Calculated properties

[r2SCAN] L12 TaCo3 (space group Pm-3m), neutral vacant tantalum site (Vac_Ta), 32-atom simulation cell, Co-rich chemical potentials: formation enthalpy = 1.99 eV